Calculated properties

formula	symmetry	method	ΔE_f [eV atom⁻¹]	observed
monoclinic Tl3CrBr3Cl2	C2/c	r²SCAN+U+rVV10	-1.0	-
tetragonal CaWO4 (calcium tungstate)	I4_1/a	HSE06 hybrid DFT	-2.7	formation enthalpy -1645.2 kJ/mol (scheelite, 298.15 K)
hexagonal Sr3VN3	P6_3/m	DFT (PBEsol)	-1.0	-
monoclinic TlAuBr4	P2_1/c	r²SCAN+rVV10	-0.5	-
tetragonal MgNiN	P4_2/mmc	DFT (PBE)	-0.3	-
tetragonal Tl2Cu2PdO4	I4/mmm	r²SCAN+rVV10	-0.6	-
rhombohedral NaLuS2 (sodium lutetium sulfide)	R-3m	r²SCAN+rVV10	-2.1	-
NiAs-type TiAs	P63/mmc	r2SCAN meta-GGA	-1.1	-
perovskite cerium scandate	-	r²SCAN+U	-3.9	-
Li7V2O2Cl9	C2/m	r²SCAN+U+rVV10	-2.0	-
cubic TiCuIn	F-43m	DFT (PBE)	-0.1	-
Cs6Na2Te	Fm-3m	DFT (PBE)	-0.3	-
orthorhombic Na3Mn2OsO6	Fddd	r2SCAN meta-GGA	-1.7	-
EuNi2As2	I4/mmm	r2SCAN meta-GGA	-0.8	-
TlBSe2	C2/m	DFT (PBE)	-0.2	-
hexagonal Ho6OsAu2	P-62m	r2SCAN meta-GGA	-0.6	-
orthorhombic UPtGe	Pnma	r2SCAN meta-GGA	-0.9	-
cubic U4Re7Si6	Im-3m	r2SCAN meta-GGA	-0.5	-
hexagonal WTc3	P6_3/mmc	r2SCAN meta-GGA	0.1	-
Cu3Ga4AlO12	R3	r2SCAN meta-GGA	-1.6	-
tetragonal CaSiN2 (calcium silicon nitride)	I-42d	r2SCAN meta-GGA	-1.4	-
rhombohedral Ni2ScRuO6	R3	r²SCAN+U	-1.9	-
orthorhombic Sc8Zr2Al3Si7	Amm2	DFT (PBE)	-0.7	-
murdochite (PbCu6O8)	-	r2SCAN meta-GGA	-0.8	-
tetragonal CsCaNi4As4	P4/mmm	r2SCAN meta-GGA	-0.6	-
MnS2	P-3m1	r²SCAN+rVV10	-0.8	MnS2 (Pa-3): formation enthalpy -53.5 kcal/mol (298 K)
tetragonal BaGdSb	I4/mmm	r2SCAN meta-GGA	-1.1	-
tetragonal Ni4Be2BiTe	P4/nmm	r²SCAN+rVV10	-0.2	-
trigonal ordered CoMnTe0.5Se1.5	P-3m1	r²SCAN+rVV10	-0.4	-
tetragonal K2Hf2As2O	I4/mmm	r2SCAN meta-GGA	-1.4	-
FeCl2	P63/mmc	r²SCAN+rVV10	-1.0	FeCl2 (R-3m): formation enthalpy -341.79 kJ/mol (298.15 K)
AcBC2N2	P21/m	DFT (PBEsol)	-0.3	-